Computed values

GaZn<sub>2</sub>Pt<sub>3</sub>Zr<sub>3</sub> (#38); PET-MAD-S 1.6 (machine-learned potential); Debye temperature (elastic) 288.2 K
GaIrSrBa (#8); DFT-r2SCAN; Debye temperature (elastic) 114.8 K
Mg<sub>4</sub>Se<sub>3</sub>S (#160); PET-MAD-S 1.6 (machine-learned potential); Debye temperature (elastic) 187.6 K
AlPt<sub>5</sub> (#65); DFT-PBEsol; Debye temperature (elastic) 286.2 K
Zn<sub>4</sub>CdSeTe<sub>4</sub> (#160); DFT-PBEsol; Debye temperature (elastic) 212.6 K
Pd<sub>4</sub>Ti<sub>2</sub>ZrSb<sub>4</sub> (#121); PET-MAD-S 1.6 (machine-learned potential); Debye temperature (elastic) 255.0 K
La<sub>4</sub>AsN<sub>3</sub> (#221); DFT-PBEsol; Debye temperature (elastic) 357.6 K
ZnCoRhTa (#119); DFT-PBEsol; Debye temperature (elastic) 369.7 K
InAgSTe (#9); DFT-PBEsol; Debye temperature (elastic) 181.5 K
AgAuK<sub>2</sub>O<sub>4</sub> (#38); DFT-PBEsol; Debye temperature (elastic) 221.6 K
Sr<sub>2</sub>SbSnP (#11); DFT-PBEsol; Debye temperature (elastic) 175.0 K
GaAlAu<sub>2</sub>Zr<sub>2</sub> (#115); DFT-r2SCAN; Debye temperature (elastic) 305.5 K
CuPd<sub>6</sub>Co<sub>4</sub>Fe (#25); MACE-MPA-0 (machine-learned potential); Debye temperature (elastic) 389.4 K
PtCo<sub>5</sub>Rh<sub>2</sub>Ru<sub>2</sub> (#12); MACE-MPA-0 (machine-learned potential); Debye temperature (elastic) 464.5 K
AlPd<sub>5</sub>CuLa<sub>2</sub> (#8); PET-OMat-S (machine-learned potential); Debye temperature (elastic) 235.2 K
NiSrBaSbO<sub>6</sub> (#216); PET-OMAD-S (machine-learned potential); Debye temperature (elastic) 509.0 K
In<sub>2</sub>ZnPdPt<sub>2</sub>Hf<sub>3</sub> (#38); DFT-PBEsol; Debye temperature (elastic) 290.6 K
GaIn<sub>3</sub>Sb<sub>4</sub> (#221); SevenNet-0 (machine-learned potential); Debye temperature (elastic) 179.6 K
V<sub>5</sub>Ti (#65); DFT-PBEsol; Debye temperature (elastic) 328.9 K
Ba2As3P3 (Cm); DFT-HSE06; Debye temperature (elastic) 248.2 K
CoFe<sub>5</sub>Mn<sub>3</sub> (#44); PET-OMat-S (machine-learned potential); Debye temperature (elastic) 461.8 K
RaLi<sub>2</sub>GeSe<sub>4</sub> (#121); DFT-PBEsol; Debye temperature (elastic) 207.0 K
VPbAsO<sub>6</sub> (#149); DFT-PBEsol; Debye temperature (elastic) 385.3 K
magnesium tantalate (#12); DFT-PBEsol; Debye temperature (elastic) 370.1 K
Hf<sub>2</sub>AgCuK<sub>2</sub>S<sub>6</sub> (#38); PET-OMat-S (machine-learned potential); Debye temperature (elastic) 245.8 K
In<sub>4</sub>Sc<sub>4</sub>Te<sub>7</sub>Se (#160); MACE-MPA-0 (machine-learned potential); Debye temperature (elastic) 188.9 K
HfBi3 (Cmcm); DFT-PBEsol; Debye temperature (elastic) 176.6 K
Mo<sub>5</sub>WTa<sub>6</sub> (#71); DFT-PBEsol; Debye temperature (elastic) 321.0 K
magnesium telluride (#36); DFT-PBEsol; Debye temperature (elastic) 178.8 K
NbW<sub>2</sub>TiO<sub>8</sub> (#44); DFT-PBEsol; Debye temperature (elastic) 550.8 K
Sn<sub>4</sub>Cu (#68); PET-OMAD-S (machine-learned potential); Debye temperature (elastic) 143.1 K
NiCu4Al2 (Cm); DFT-PBEsol; Debye temperature (elastic) 376.4 K